We ran DFT-r2SCAN on Y3Au4Zn4 (Immm) and found that its CIELAB lightness is 83, its colour parameter a* is 1, its b* is 12 and its metric chroma C*_ab is 12.
When C16H30N2NiO10 (P-1, No. 2) is calculated with r2SCAN+rVV10 shifted to the HSE06 gap, the RI at 589 nm (vibration direction 52° from a) is 1.56, the refractive index for 589 nm light polarised at an angle of 43° to the b-axis is 1.68 and the RI at 589 nm (40° from the c axis) is 1.70.
We ran DFT-r2SCAN on Sc6Ni2Al (Immm) and found that its CIELAB lightness is 78, its colour parameter a* is 1, its b* is 3 and its metric chroma C*_ab is 4.
When PSZr (Immm, No. 71) is calculated with DFT-r2SCAN, the real dielectric function ε_1(633 nm) is 15 and the absorptive part ε_2 of the complex permittivity for 633 nm light is 4.5.
When SrPt2GaGe (P4/nmm) is calculated with DFT-r2SCAN, the average atomic basin volume of strontium from Bader analysis is 17.6 Å^3, the average atomic basin volume of platinum from Bader analysis is 24.8 Å^3, the average atomic basin volume of gallium from Bader analysis is 15.2 Å^3 and the average atomic basin volume of germanium from Bader analysis is 16.2 Å^3.
When In9Ir2Sr (P6/mmm, No. 191) is calculated with DFT-r2SCAN, the g(E_F) is 0.18 per eV per atom.
When BHf4N2 (Cmcm, No. 63) is calculated with DFT-r2SCAN, the real dielectric function ε_1(633 nm) is -0.91 and the absorptive part ε_2 of the complex permittivity for 633 nm light is 17.
When AsPd8Si2 (C2/m, No. 12) is calculated with DFT-r2SCAN, the nearest-neighbour Pd–Si distance is 2.33 angstrom and the nearest-neighbour Pd–As distance is 2.50 angstrom.
When AcFrMnSe3 (Cmcm, No. 63) is calculated with DFT-r2SCAN, the T_N is 32 K, the mean-field estimate of the ordering temperature is 110 K, the Curie-Weiss temperature θ_CW is -141 K, the total magnon bandwidth W_mag is 13 meV, the maximum spin wave speed c_max is 8.8 km s⁻¹ and the minimum magnon velocity v_min is 0.30 km s⁻¹.
When InNiRuZr (F-43m, No. 216) is calculated with DFT-r2SCAN, the imaginary part of the interband dielectric function at 3 eV is 14 and the imaginary part of the interband dielectric function at 5 eV is 9.1.
When S3ScTl3 (P2_1/m, No. 11) is calculated with r2SCAN+rVV10, the hole mass along the a-axis is 0.22 mₑ and the hole effective mass along [010] is 0.42 mₑ.
When ErBr3 (C2/m) is calculated with r2SCAN+rVV10 (remark: 4f levels left out), the distance to the convex hull is 0.0 meV/atom and the crystal density is 5.05 g/cm3. When ErBr3 (FeCl3 type, R-3) is measured, the density is 4.93 g/cm³.
When AgBr5K2Tl (Cmc2_1, No. 36) is calculated with r2SCAN+rVV10, the nearest-neighbour Ag–Br distance is 2.61 angstrom, the nearest-neighbour Tl–Br distance is 2.95 angstrom and the nearest-neighbour K–Br distance is 3.23 angstrom.
We ran r2SCAN+rVV10 on AgMn2Te4 (Fd-3m) and found that its η of the EFG at Te is 0.00.
We ran r2SCAN+rVV10 shifted to the HSE06 gap on IrBr2Cl (C2/m) and found that its optical absorption edge at 1 μm⁻¹ (direct transitions only) is 3.12 eV, its theoretical absorption onset relative to the band gap is 0.18 eV, its optical absorption edge at 10 μm⁻¹ (direct transitions only) is 3.34 eV, its coefficient of direct absorption for 589 nm light is 0.00 per μm and its theoretical maximum power conversion efficiency of a 0.5 μm thick solar cell from direct absorption is 3.2 %.
When Sc2Mo4Cu3C3 (C2/c) is calculated with DFT-r2SCAN, the mean Bader effective charge Q_B of Sc is 1.63 e, the mean Bader effective charge Q_B of Mo is 0.84 e, the mean Bader effective charge Q_B of Cu is -0.62 e and the mean Bader effective charge Q_B of C is -1.59 e.
We ran DFT-r2SCAN on CuAuSb3 (P-6c2) and found that its imaginary part of the interband dielectric function at 0.5 eV is 144, its imaginary part of the interband dielectric function at 0.75 eV is 103, its imaginary part of the interband dielectric function at 1 eV is 70, its imaginary part of the interband dielectric function at 1.25 eV is 52, its imaginary part of the interband dielectric function at 1.5 eV is 35 and its imaginary part of the interband dielectric function at 2 eV is 18.
We ran r2SCAN+rVV10 on C13H13N3O2 (P2_1, No. 4) and found that its distance to the convex hull is 284 meV/atom, its energy of cohesion is 4.93 eV per atom and its crystal density is 1.42 g/cm3.
We ran r2SCAN+rVV10 on (ClO2)GeF5 (C2221) and found that its crystal density is 3.30 g/cm3.
When AlAu3Sr2 (Fmmm, No. 69) is calculated with DFT-r2SCAN, the real dielectric function ε_1(633 nm) is -9.3 and the absorptive part ε_2 of the complex permittivity for 633 nm light is 12.
When Sr3Co2O6 (C2/m) is calculated with r2SCAN+U shifted to the HSE06 gap, the RI at 589 nm (vibration direction 4° from a) is 2.10, the n (E ∥ b, λ = 589 nm) is 2.35 and the refractive index at 589 nm nearly normal to the ab plane is 2.61.
We ran DFT-r2SCAN on Ca7Ge2N2Sn (Cmmm, No. 65) and found that its (ρλ)_max (worst transport axis) is 541 ×10⁻¹⁶ Ω m².
We ran DFT-r2SCAN on Ca2In2Zn (C2/m, No. 12) and found that its V/N is 26.7 Å³ per atom.
We ran r2SCAN+rVV10 on C4H20N4O6P2Zn (P2_1/c, No. 14) and found that its 11 component of the elastic stiffness tensor in Voigt notation is 40.5 GPa, its 12 component of the elastic stiffness tensor in Voigt notation is 27.1 GPa, its 13 component of the elastic stiffness tensor in Voigt notation is 31.8 GPa, its 22 component of the elastic stiffness tensor in Voigt notation is 34.1 GPa, its 23 component of the elastic stiffness tensor in Voigt notation is 16.3 GPa and its 33 component of the elastic stiffness tensor in Voigt notation is 63.3 GPa.